Formula	System	Method	Remark	Lower limit of log_10[R_uptake(Cu(111))/R_uptake(SiO2)] at 250 °C	Lower limit of log_10[R_uptake(Cu(111))/R_uptake(SiO2)] at 350 °C	Upper limit of log10 of the uptake rate on Cu(111) over that on SiO2 at 250 °C	Upper limit of log10 of the uptake rate on Cu(111) over that on SiO2 at 350 °C
Cu(111) (clean) vs. a-SiO2 (4.1 OH nm⁻²)	initial uptake of (tert-butylimido)tris(dimethylamido)tantalum with no inhibitor, precursor at 10 Pa	transition-state theory on optB88-vdW//r²SCAN+rVV10 (no better than guessing on published processes)	r2SCAN+rVV10 missed its lab check on sticking probabilities; first steps on ideal surfaces, not a film's selectivity; one patch of a glass that a learned potential made; the limits are for a further step that takes 1 s or no time; the slab has a lower form; this approach missed its lab check on selectivity; uptake on Cu(111) may be too high	-2.2	-3.2	-0.7	-2.0